Calculated properties

an O vacancy near the interface of amorphous HfO2 on amorphous InGa3Zn2O8, 5.0 Å into the amorphous InGa3Zn2O8 from interface 1, at a site bonded to 2 Ga + 1 Zn / r2SCAN meta-GGA (remark: one site in one model; one charge is only metastable; includes a wider rearrangement of the stack; a lower structure may be missing; the same calculation in HSE06 missed its lab check) / defect level (+2/+1) above E_V of a-InGa3Zn2O8: 3.61 eV
extra O atom at an interstitial site near the amorphous Al2O3/amorphous InGa3Zn2O8 interface, 1.6 Å into the amorphous InGa3Zn2O8 from interface 2, bonded to 1 O at charge +2, bonded to 2 Ga + 1 Zn at charge -2 / r2SCAN meta-GGA (remark: one site in one model; the glass itself may hold the carrier; includes a wider rearrangement of the stack; the same calculation in HSE06 missed its lab check) / defect level (0/-2) above E_V of a-InGa3Zn2O8: 0.85 eV